compound	system	theory	remark	result
H-passivated Si(110) surface with one H bonded to each top-layer Si	band of the Si-H stretch of SiH bonded to three Si (3 modes per cell) at the reacting site before the step Si-H* + SiMe3(NMe2) → Si-SiMe3* + HNMe2, 1.3 nm² cell	rev-vdW-DF2	-	average length of the stretching bonds 1.508 Å
amorphous SiO2 surface model (OH coverage = 4.1 nm⁻²)	band of the symmetric Si-Cl stretch of Cl bonded to Si (mixed with the skeletal bend at SiH bonded to two Cl and O; one mode per cell) at the reacting site after the step O-H* + SiHCl3 → O-SiHCl2* + HCl, 1.5 nm² cell	r2SCAN+rVV10	one small patch, and a learned potential made the glass; the product may have lower forms	average length of the stretching bonds 2.050 Å; longitudinal interatomic force constant (Cartesian IFC) of the bond 14.3 eV/Å²